Calculated properties

formula & space group & system & method & result \\
\hline
RuSi2 & Cmce & temperature: 300, carriers: holes, doping: 19 & r2SCAN & AMSET p-type PF_best/PF_worst at 300 K and the optimal doping for the best axis 1.2; dimensionless figure of merit at 300 K, optimized over hole concentration, for an assumed phonon thermal conductivity 0.24; hole deformation potential 1.5 eV; clamped-ion permittivity ε∞ used for AMSET transport calculations 17.9; zero-frequency dielectric constant ε(0) given to AMSET 34.4 \\
CdSb2 & I4_122 & temperature: 300, carriers: holes, doping: 19 & r2SCAN & AMSET p-type PF_best/PF_worst at 300 K and the optimal doping for the best axis 1.9; dimensionless figure of merit at 300 K, optimized over hole concentration, for an assumed phonon thermal conductivity 0.47; hole deformation potential 1.0 eV; clamped-ion permittivity ε∞ used for AMSET transport calculations 18.4 \\
pseudobrookite Sc2TiO5 & - & temperature: 300, carriers: holes, doping: 19 & r2SCAN & AMSET p-type PF_best/PF_worst at 300 K and the optimal doping for the best axis 5.4; dimensionless figure of merit at 300 K, optimized over hole concentration, for an assumed phonon thermal conductivity 0.33; hole deformation potential 1.6 eV; clamped-ion permittivity ε∞ used for AMSET transport calculations 4.4; zero-frequency dielectric constant ε(0) given to AMSET 21.4 \\